Calculated properties

compound & space group & system & theory & remark & result \\
\hline
tetragonal CsCdAs & P4/nmm & - & HISS & - & m$_e$* 0.24 m₀ \\
NbCu2 & P6/mmm & (11-20) surface, 8.5 Å film & DFT (PBEsol) & - & surface energy σ 2.49 J/m^2 \\
tetragonal Mg$_2$BeRh$_5$B$_2$ & P4/mbm & point defect Ga$_{B}$, 1-in-8 replacement & DFT (PBEsol) & - & density of states N(E) averaged over approximately E$_F$ ± 0.4 eV 0.370 states/eV per atom \\
tetragonal calcium nickel nitride & P4$_2$/mmc & point defect Mg$_{Ni}$, 1-in-8 replacement & DFT (PBEsol) & - & energy of substitution 0.90 eV \\
HfTi3Mo2C4N2 & C2 & - & r²SCAN+SOC & - & density of states N(E) averaged over approximately E$_F$ ± 0.4 eV 0.347 states/eV per atom \\
tetragonal V$_5$S$_4$ & I4/m & point defect Sn$_{V}$ (7-fold site), 1-in-15 replacement & DFT-LDA & doubtful: it includes the strain energy of another functional's geometry & energy of substitution 5.07 eV \\
Sc2Se2Te & Immm & (100) surface, 3.9 Å film & HSEsol & doubtful: it includes the strain energy of another functional's geometry & surface energy σ 0.69 J/m^2 \\
tetragonal TiTa$_2$NbC$_4$ & I$\bar{4}$m2 & (100) facet, film thickness 11.0 Å & DFT (PBEsol) & - & density of states N(E) averaged over approximately E$_F$ ± 0.2 eV 0.420 states/eV per atom \\